{"formula": "Cu7Ge", "sg": "Fm-3m", "xc": "GFN1-xTB (tight binding)", "bulk modulus K [GPa]": 76}
{"formula": "NbCoIrSi2", "sg": "I-4m2, No. 119", "xc": "PBEsol", "bulk modulus K [GPa]": 231}
{"formula": "Cu2CrScO4", "sg": "C2/m, No. 12", "xc": "r2SCAN", "bulk modulus K [GPa]": 161}
{"formula": "SrAu2ZnGa", "sg": "I-4m2, No. 119", "xc": "PBEsol", "bulk modulus K [GPa]": 77}
{"formula": "Sc3PdGa2", "sg": "P4/mmm, No. 123", "xc": "PBEsol", "bulk modulus K [GPa]": 97}
{"formula": "BaSrOsH6", "sg": "F-43m, No. 216", "xc": "PET-OMat-S+D3(BJ) (machine-learned potential)", "bulk modulus K [GPa]": 47}
{"formula": "SrLaAg2Ga2", "sg": "P-3m1, No. 164", "xc": "PBEsol", "bulk modulus K [GPa]": 48}
{"formula": "LuWN3", "sg": "P2_1/m, No. 11", "xc": "PET-MAD-S 1.6 (machine-learned potential)", "bulk modulus K [GPa]": 67}
{"formula": "anti-Ruddlesden–Popper Ca4As2O", "sg": "I4/mmm, No. 139", "xc": "PBEsol", "bulk modulus K [GPa]": 62}
{"formula": "t-HfO2", "xc": "r2SCAN", "bulk modulus K [GPa]": 208, "observed": "HfO2 (PbCl2 type, Pnma): bulk modulus = 340 GPa"}
{"formula": "Hf2ZrTiS4Se4", "sg": "C2/m, No. 12", "xc": "rVV10", "bulk modulus K [GPa]": 38}
{"formula": "V6Zn2C", "sg": "I4/mmm", "xc": "PBEsol", "bulk modulus K [GPa]": 196}
{"formula": "ordered In0.5Ga0.5S", "sg": "R3m, No. 160", "xc": "LDA", "bulk modulus K [GPa]": 38}
{"formula": "Pd2RhIn3", "sg": "P-3m1, No. 164", "xc": "PBEsol", "bulk modulus K [GPa]": 151}
{"formula": "K2HfNbO6", "sg": "Fm-3m, No. 225", "xc": "PBEsol", "bulk modulus K [GPa]": 167}
{"formula": "LiAcPH", "sg": "P4/nmm, No. 129", "xc": "PBEsol", "bulk modulus K [GPa]": 58}
{"formula": "Cs3AgO", "sg": "P6_3/mmc, No. 194", "xc": "SevenNet-0+D3(BJ) (machine-learned potential)", "bulk modulus K [GPa]": 16}
{"formula": "Ag4Si", "sg": "Im-3m", "xc": "PET-MAD-S 1.6 (machine-learned potential)", "bulk modulus K [GPa]": 73}
{"formula": "Ti2TaPb", "sg": "P4/mmm, No. 123", "xc": "r2SCAN", "bulk modulus K [GPa]": 131}
{"formula": "Cs2Rb3AgO2Te", "sg": "Pmm2, No. 25", "xc": "MACE-MPA-0 (machine-learned potential)", "bulk modulus K [GPa]": 18}
{"formula": "GdIr", "sg": "P6_3/mmc, No. 194", "xc": "PBEsol", "bulk modulus K [GPa]": 111}
{"formula": "Cs3RbTlBr5", "sg": "P1, No. 1", "xc": "HSE06", "bulk modulus K [GPa]": 11}
{"formula": "AlP3", "sg": "R-3m, No. 166", "xc": "optPBE-vdW", "bulk modulus K [GPa]": 66}
{"formula": "Ba2FeCd", "sg": "R3m", "xc": "MACE-MPA-0 (machine-learned potential)", "bulk modulus K [GPa]": 12}